Simulation summary

Calculations on monoclinic silver tantalate [C2/m] (ε_biax = +1.6% in the (010) plane, all other strains zero) with DFT (PBEsol) yield a calculated energy gap of 1.77 eV. Calculations on LaAgTe [P4/nmm] (+1.5% uniaxial strain along [100], other dimensions held) with DFT (r2SCAN) yield a calculated energy gap of 0.00 eV. With hybrid DFT (HSE06), we obtain for rhombohedral GeBi2Te4 [R-3m] (uniaxial strain ε = -1.5% along [0001]) a calculated energy gap of 0.93 eV. In the lab, unstrained GeBi2Te4 (R-3m) shows a band gap of 0.18 eV. With PBE0, we obtain for wurtzite AlN [P63mc] (-2.25% biaxial strain in the (11-20) plane, other dimensions held) a calculated energy gap of 6.71 eV. As measured, unstrained AlN (wurtzite, P63mc) has a band gap of 6.2 eV (298 K).